DFT results

r2SCAN predicts that monoclinic Na₂NpTi₂S₆ in C2/m, No. 12 has a size of the Ti NMR quadrupolar coupling C_Q of 21.0 MHz and a highest NQR transition frequency for Ti of 4.51 MHz.
r2SCAN predicts that tetragonal Cr₂MnGeN in I4/mcm, No. 140 has a size of the Mn NMR quadrupolar coupling C_Q of 37.8 MHz, a highest NQR transition frequency for Mn of 11.3 MHz, a principal component of the electric field gradient at the germanium site of -8.39 ×10²¹ V/m², a germanium electric field gradient (EFG) asymmetry parameter of 0.00, a size of the Ge NMR quadrupolar coupling C_Q of 39.7 MHz and a highest NQR transition frequency for Ge of 6.62 MHz.
r2SCAN gives tetragonal Nb₂Pd₉Al in P4/mmm, No. 123 a size of the Al NMR quadrupolar coupling C_Q of 0.179 MHz and a highest NQR transition frequency for Al of 0.054 MHz.
r2SCAN predicts that tetragonal ScTiZn₂ in P4/mmm, No. 123 has a size of the Ti NMR quadrupolar coupling C_Q of 10.1 MHz, a highest NQR transition frequency for Ti of 2.17 MHz, a principal component of the electric field gradient at the zinc site of -1.21 ×10²¹ V/m², a zinc electric field gradient (EFG) asymmetry parameter of 0.31, a size of the Zn NMR quadrupolar coupling C_Q of 3.56 MHz and a highest NQR transition frequency for Zn of 1.05 MHz.
r2SCAN predicts that tetragonal VCo₃Ni₄ in I4/mmm, No. 139 has a size of the Ni NMR quadrupolar coupling C_Q of 5.01 MHz and a highest NQR transition frequency for Ni of 2.85 MHz.
r2SCAN+U gives SrLaTi2O6 in I-42m a size of the La NMR quadrupolar coupling C_Q of 56.7 MHz, a highest NQR transition frequency for La of 12.2 MHz, a principal component of the electric field gradient at the titanium site of -0.61 ×10²¹ V/m², a titanium electric field gradient (EFG) asymmetry parameter of 0.00, a size of the Ti NMR quadrupolar coupling C_Q of 3.63 MHz and a highest NQR transition frequency for Ti of 0.779 MHz.
r2SCAN+U+rVV10 gives β-TiCl₃ in P6₃/mcm, No. 193 a size of the Cl NMR quadrupolar coupling C_Q of 13.8 MHz and a highest NQR transition frequency for Cl of 6.96 MHz.
r2SCAN predicts that monoclinic La₆Zn₂N in P2₁/c, No. 14 has a size of the N NMR quadrupolar coupling C_Q of 0.272 MHz and a highest NQR transition frequency for N of 0.233 MHz.
r2SCAN gives orthorhombic La₂AcGaN₄ in Cmcm, No. 63 a size of the Ga NMR quadrupolar coupling C_Q of 36.1 MHz, a highest NQR transition frequency for Ga of 19.3 MHz, a principal component of the electric field gradient at the actinium site of 10.2 ×10²¹ V/m² and an actinium electric field gradient (EFG) asymmetry parameter of 0.53.
r2SCAN gives orthorhombic ZrMnNi in Imma, No. 74 a size of the Mn NMR quadrupolar coupling C_Q of 18.4 MHz, a highest NQR transition frequency for Mn of 5.51 MHz, a principal component of the electric field gradient at the nickel site of -1.20 ×10²¹ V/m², a nickel electric field gradient (EFG) asymmetry parameter of 0.32, a size of the Ni NMR quadrupolar coupling C_Q of 4.71 MHz and a highest NQR transition frequency for Ni of 2.39 MHz.
r2SCAN gives Hf5Al3N in P63/mcm a size of the N NMR quadrupolar coupling C_Q of 0.702 MHz and a highest NQR transition frequency for N of 0.527 MHz.
r2SCAN+rVV10 gives tetragonal LaScAs in P4/nmm, No. 129 a size of the Sc NMR quadrupolar coupling C_Q of 5.08 MHz, a highest NQR transition frequency for Sc of 1.09 MHz, a principal component of the electric field gradient at the arsenic site of 3.31 ×10²¹ V/m², an arsenic electric field gradient (EFG) asymmetry parameter of 0.00, a size of the As NMR quadrupolar coupling C_Q of 24.9 MHz and a highest NQR transition frequency for As of 12.4 MHz.
r2SCAN predicts that rhombohedral Cs₂Ca(SeO₃)₂ in R3̄m, No. 166 has a size of the O NMR quadrupolar coupling C_Q of 8.37 MHz and a highest NQR transition frequency for O of 2.51 MHz.
r2SCAN+rVV10 predicts that tetragonal ordered In₀.₅Al₀.₅Se in I4/mcm, No. 140 has a size of the Al NMR quadrupolar coupling C_Q of 1.33 MHz, a highest NQR transition frequency for Al of 0.399 MHz, a principal component of the electric field gradient at the selenium site of -3.96 ×10²¹ V/m² and a selenium electric field gradient (EFG) asymmetry parameter of 0.48.
r2SCAN gives orthorhombic HoRuGe in Pnma, No. 62 a size of the Ge NMR quadrupolar coupling C_Q of 27.5 MHz and a highest NQR transition frequency for Ge of 4.58 MHz.
r2SCAN gives rhombohedral Ba₃SrIrO₆ in R3̄c, No. 167 a size of the Sr NMR quadrupolar coupling C_Q of 133 MHz, a highest NQR transition frequency for Sr of 22.2 MHz, a principal component of the electric field gradient at the oxygen site of 9.95 ×10²¹ V/m², an oxygen electric field gradient (EFG) asymmetry parameter of 0.10, a size of the O NMR quadrupolar coupling C_Q of 6.16 MHz and a highest NQR transition frequency for O of 1.84 MHz.
r2SCAN predicts that tetragonal Ca₂Pt₇CuP₃ in I4̄m2, No. 119 has a size of the Cu NMR quadrupolar coupling C_Q of 6.00 MHz and a highest NQR transition frequency for Cu of 3.00 MHz.
r2SCAN gives tetragonal LaNbAsO in P4/nmm, No. 129 a size of the Nb NMR quadrupolar coupling C_Q of 34.7 MHz, a highest NQR transition frequency for Nb of 5.78 MHz, a principal component of the electric field gradient at the arsenic site of -2.10 ×10²¹ V/m², an arsenic electric field gradient (EFG) asymmetry parameter of 0.00, a size of the As NMR quadrupolar coupling C_Q of 15.8 MHz and a highest NQR transition frequency for As of 7.89 MHz.
r2SCAN gives orthorhombic KCuUS₃ in Cmcm, No. 63 a size of the Cu NMR quadrupolar coupling C_Q of 3.81 MHz and a highest NQR transition frequency for Cu of 1.94 MHz.
r2SCAN+rVV10 predicts that tetragonal NpOCl₄ in I4/m, No. 87 has a size of the Cl NMR quadrupolar coupling C_Q of 15.7 MHz and a highest NQR transition frequency for Cl of 7.88 MHz.
r2SCAN gives orthorhombic Zr₃NiPt₂Ga₂Al in Amm2, No. 38 a size of the Ga NMR quadrupolar coupling C_Q of 10.3 MHz, a highest NQR transition frequency for Ga of 5.15 MHz, a principal component of the electric field gradient at the aluminum site of -0.78 ×10²¹ V/m², an aluminum electric field gradient (EFG) asymmetry parameter of 0.15, a size of the Al NMR quadrupolar coupling C_Q of 2.77 MHz and a highest NQR transition frequency for Al of 0.827 MHz.
r2SCAN predicts that rhombohedral LiSr₃PtO₆ in R3̄c, No. 167 has a size of the Sr NMR quadrupolar coupling C_Q of 29.8 MHz, a highest NQR transition frequency for Sr of 4.59 MHz, a principal component of the electric field gradient at the oxygen site of 10.7 ×10²¹ V/m², an oxygen electric field gradient (EFG) asymmetry parameter of 0.04, a size of the O NMR quadrupolar coupling C_Q of 6.63 MHz and a highest NQR transition frequency for O of 1.99 MHz.
r2SCAN+U gives monoclinic LiIn₂NpBr₆ in P2₁/c, No. 14 a size of the In NMR quadrupolar coupling C_Q of 31.0 MHz and a highest NQR transition frequency for In of 5.10 MHz.
r2SCAN predicts that tetragonal CaZrAs in I4/mmm, No. 139 has a size of the Zr NMR quadrupolar coupling C_Q of 4.34 MHz, a highest NQR transition frequency for Zr of 1.27 MHz, a principal component of the electric field gradient at the arsenic site of 1.40 ×10²¹ V/m², an arsenic electric field gradient (EFG) asymmetry parameter of 0.00, a size of the As NMR quadrupolar coupling C_Q of 10.5 MHz and a highest NQR transition frequency for As of 5.26 MHz.